DFT results

Compound  Symmetry  Case  Functional  Remark  Result
In₆AlP₆As  R3m  gallium incorporated on the indium sublattice (site 1 of 6), on 1 of 18 sublattice sites  HSE06  -  calculated largest energy gap near the Fermi level 1.225 eV; calculated energy gap between occupied and unoccupied states 1.225 eV
ordered Cd₀.₇₅Zn₀.₂₅S₀.₁₂₅Se₀.₈₇₅  P3m1  -  HSE06  -  calculated largest energy gap near the Fermi level 1.603 eV; calculated energy gap between occupied and unoccupied states 1.603 eV
BaCuSi2O6  I4/mmm  neutral Cu-on-Si antisite, 40-atom cell  HSE06  doubtful  calculated largest energy gap near the Fermi level 1.495 eV
Sn₃PtS₇Te  R3m  -  HSE06  -  calculated largest energy gap near the Fermi level 1.015 eV; calculated energy gap between occupied and unoccupied states 1.015 eV